Crystal  Case  Functional  Remark  ΔBE(In 3d) relative to the In mean in the defect-free film [eV]
amorphous InGaZnO$_{4}$ quenched at 270 K/ps  In atom (neighbours O at 2.03, 2.07, 2.15, 2.22 and 2.27 Å; nearest metal Ga at 3.01 Å; 2.2 Å from the defect) at an O vacancy (charge +2; the missing O was bonded to 1 In, 1 Ga and 1 Zn; nearest metals Zn at 1.9 Å, In at 2.2 Å, Zn at 2.5 Å, Ga at 3.1 Å and Zn at 3.4 Å)  r2SCAN ΔSCF  not checked against measurements; a learned potential made the glass; includes a lasting rearrangement of the glass; without the cell's charged background, about 0.2 eV higher per unit of positive charge  0.14
amorphous indium-gallium oxide (2:1 In:Ga)  In atom (with a share of the trapped electrons; neighbours O at 2.20, 2.22, 2.27, 2.30 and 2.44 Å; nearest metal Ga at 2.93 Å; 2.07 Å from the defect) at an O vacancy (charge 0; the missing O was bonded to 1 In and 2 Ga; nearest metals Ga at 1.5 Å, In at 2.1 Å, Ga at 2.1 Å, In at 3.0 Å and In at 3.5 Å)  HSE06 ΔSCF on r2SCAN geometries  not checked against measurements; a learned potential made the glass  0.03